{"formula": "Nb5Pd4P4", "sg": "I4/m, No. 87", "case": "(110) surface, NbP-terminated, with Pd beneath", "xc": "DFT (r2SCAN)", "work function φ [eV]": 4.1}
{"formula": "ZrMnSi2", "sg": "Immm, No. 71", "case": "(001) surface, ZrSi2-terminated, with 2 Zr beneath", "xc": "DFT (r2SCAN)", "work function φ [eV]": 4.1}
{"formula": "TiV7O12", "sg": "P1, No. 1", "case": "(010) surface, terminated by 1.5 O (out of 2 O), with 2 O, 2 V and Ti beneath", "xc": "DFT (r2SCAN)", "work function φ [eV]": 4.7}
{"formula": "Ti6Ru7Al16", "sg": "Fm-3m, No. 225", "case": "(111) surface, terminated by a half-occupied layer of Ti, with 3 Al beneath", "xc": "DFT (r2SCAN)", "work function φ [eV]": 4.0}
{"formula": "SrPd2Ge2", "sg": "I4/mmm", "case": "(001) surface, ending in half a plane of Sr over Ge", "xc": "DFT (r2SCAN)", "work function φ [eV]": 1.8}
{"formula": "CaNbO3", "sg": "R3c, No. 161", "case": "(10-11) surface, terminated by a half-occupied layer of O, with Nb, O and Ca beneath", "xc": "DFT (r2SCAN)", "work function φ [eV]": 3.6}
{"formula": "Sc4Pd3Zn", "sg": "P4/mmm, No. 123", "case": "(001) surface, Pd-terminated, with Sc and Zn beneath", "xc": "DFT (r2SCAN)", "work function φ [eV]": 4.2}
{"formula": "Tb4PtGa12", "sg": "Im-3m, No. 229", "case": "(100) surface, PtGa8-terminated, with Ga beneath", "xc": "DFT (r2SCAN)", "work function φ [eV]": 4.2}
{"formula": "Ca3Pt7Al2", "sg": "R-3m", "case": "(01-12) surface, ending in Pt2Al over Ca", "xc": "DFT (r2SCAN)", "work function φ [eV]": 4.0}
{"formula": "TbRh2B2C", "sg": "I4/mmm, No. 139", "case": "(001) surface, B-terminated, with 2 Rh beneath", "xc": "DFT (r2SCAN)", "work function φ [eV]": 5.6}
{"formula": "Hf5NiSn3", "sg": "P63/mcm, No. 193", "case": "(10-10) surface, Sn-terminated, with Hf beneath", "xc": "DFT (r2SCAN)", "work function φ [eV]": 4.3}
{"formula": "Ge7Si25", "sg": "P1, No. 1", "case": "(-212) surface, Ge5Si11-terminated, with Ge2Si14 beneath", "xc": "DFT (r2SCAN)", "work function φ [eV]": 4.9}
{"formula": "breithauptite (NiSb)", "sg": "P63/mmc, No. 194", "case": "(10-10) surface, Sb-terminated, with 2 Ni beneath", "xc": "DFT (r2SCAN)", "work function φ [eV]": 4.7}
{"formula": "PuB6", "sg": "Pm-3m, No. 221", "case": "(100) surface, B-terminated, with 4 B beneath", "xc": "DFT (r2SCAN)", "work function φ [eV]": 4.0}
{"formula": "Ba2Mg17", "sg": "R-3m, No. 166", "case": "(11-20) surface, terminated by a half-occupied layer of Mg, with Ba2Mg5 beneath", "xc": "DFT (r2SCAN)", "work function φ [eV]": 3.2}
{"formula": "MgZr2Ag", "sg": "P4mm, No. 99", "case": "(100) surface, MgZr-terminated, with ZrAg beneath", "xc": "DFT (r2SCAN)", "work function φ [eV]": 3.3}
{"formula": "tetragonal W5Si3", "case": "(110) surface, terminated by 2 W, with Si beneath", "xc": "DFT (r2SCAN)", "work function φ [eV]": 4.6}
{"formula": "YbCu", "sg": "Pnma, No. 62", "case": "(210) surface, Cu-terminated, with Yb beneath", "xc": "DFT (r2SCAN)", "work function φ [eV]": 3.2}
{"formula": "Fe3Co", "sg": "Cmcm, No. 63", "case": "(110) surface, terminated by 2 Fe, with FeCo beneath", "xc": "DFT (r2SCAN)", "work function φ [eV]": 4.0}
{"formula": "Mn13Si3", "sg": "P4mm", "case": "(100) surface, ending in Mn2Si2 over 4 Mn", "xc": "DFT (r2SCAN)", "work function φ [eV]": 3.9}
{"formula": "Mn5Si2", "sg": "P41212, No. 92", "case": "(110) surface, Mn8Si2-terminated, with Mn beneath", "xc": "DFT (r2SCAN)", "work function φ [eV]": 4.0}
{"formula": "Hf3TaN", "sg": "Pm-3m, No. 221", "case": "(111) surface, terminated by a half-occupied layer of N, with Hf3Ta beneath", "xc": "DFT (r2SCAN)", "work function φ [eV]": 4.5}
{"formula": "MgNiIr", "sg": "Imma, No. 74", "case": "(001) surface, terminated by 2 Ni, with Mg beneath", "xc": "DFT (r2SCAN)", "work function φ [eV]": 4.3}
{"formula": "La2Pd4InGa3", "sg": "P-4m2", "case": "(100) surface, ending in LaPd2Ga2 over LaPd2InGa", "xc": "DFT (r2SCAN)", "work function φ [eV]": 3.9}